Simulation summary

crystal & space group & case & theory & remark & residual resistivity [μΩ cm] & residual resistivity per defect concentration [μΩ cm per % of sites] \\
\hline
Ti & P63/mmc & randomly placed interstitial C atoms, 3.1 per 100 lattice sites, atoms at rest, averaged over directions & LDA + Kubo-Greenwood on PBEsol geometries & not checked against measurements; the extrapolation to zero broadening is over 20% unsure; may be somewhat high, as the method gives the perfect crystal a resistivity too & 44.5 & 14 \\
TiN & Fm-3m & randomly placed C atoms on N sites, 2.9 per 100 lattice sites, or 6% of the N sites, atoms at rest, averaged over directions & r²SCAN + Kubo-Greenwood on PBEsol geometries & not checked against measurements & 2.4 & 0.83 \\